## amorphous InGaZnO4 quenched at 270 K/ps, O atom (bonded to 1 Ga and 2 Zn; 2.89 Å from the defect) at an O vacancy (charge 0; the missing O was bonded to 1 Ga and 2 Zn; nearest metals Ga at 1.5 Å, Zn at 1.7 Å, Zn at 1.9 Å, Ga at 2.7 Å and Ga at 2.7 Å)
r2SCAN meta-GGA results
remark: such values missed their lab check; a learned potential made the glass; includes a lasting rearrangement of the glass
electric quadrupole coupling constant C_Q of the O-17 nucleus: 5.82 MHz
EFG tensor asymmetry: 0.07